DFT results

Within r2SCAN ΔSCF on r2SCAN+rVV10 geometries, a surface Mo atom (bonded to 10 Mo, and to 2 C and Ru of the adsorbate; 0.2 Å above the adsorbate-free surface's top heavy atom) beside intact adsorbed RuCp2 on adsorbate-free Mo(110) (adsorbed at a surface density of 0.89 × 10¹⁴ per cm²) (remark: its lab check passed, but had no case like this; partly dissociated, with a bond stretched by over 18%) is found to have a core-level Mo 3d5/2 binding energy (from the Fermi level, calibrated to one measured line) of 228.11 eV, a core-level Mo 3d5/2 binding-energy shift (relative to the substrate's own line) of 0.21 eV, an initial-state part of the Mo 3d5/2 shift (relative to the substrate's own line) of 0.33 eV and a final-state (screening) part of the Mo 3d5/2 shift (relative to the substrate's own line) of -0.12 eV.